Computed values

a-SiO₂-coated a-InGaZnO₄ (model structure 2), Zn atom (bonded to 3 O at 1.94 to 2.01 Å and 1 N at 2.01 Å; bonded to the added N; 2.3 Å into the amorphous InGaZnO4 from the interface) at N on O's site with added H (charge +6; 0.2 Å into the amorphous InGaZnO4 from the interface) in a stack; HSE06 hybrid DFT (remark: one small model of the interface; includes a wider rearrangement of the stack; an unsure alignment); IAO atomic charge of zinc in the electronic ground state: 1.52 e
bilayer of a-Al₂O₃ on top of a-InGaZn₄O₇, Zn atom (bonded to 3 O at 1.92 to 2.04 Å and 1 S at 2.26 Å; bonded to the added S; 1.6 Å into the amorphous InGaZn4O7 from the interface) at an O vacancy with added S (charge 0; 0.1 Å into the amorphous Al2O3 from the interface) in a stack; HSE06 hybrid DFT (remark: one small model of the interface; includes a wider rearrangement of the stack); IAO atomic charge of zinc in the electronic ground state: 1.46 e